Mg2Ti5C2N5 [Immm] by DFT (r2SCAN) => calculated band gap E_g 0.0 eV
BiSbTe [Pnma] by hybrid DFT (HSE06) => calculated band gap E_g 0.1 eV
Ti3B8O6N8 [P-3] by r2SCANh => calculated band gap E_g 1.6 eV
LiZnBeAlS4 [Pc] by DD-r2SCANH with spin-orbit coupling => calculated band gap E_g 5.5 eV
GeTa2O6 [C2/c] by hybrid DFT (HSE06) => calculated band gap E_g 3.3 eV
KBaSrYTi4O12 [Pmm2] by hybrid DFT (HSE06) => calculated band gap E_g 3.9 eV
orthorhombic germanium selenide by G0W0 with spin-orbit coupling => calculated band gap E_g 0.5 eV [lab value: band gap = 1.16 eV (orthorhombic)]
Zn7Sn(SH)8Cl8 [P1] by hybrid DFT (HSE06) => calculated band gap E_g 4.2 eV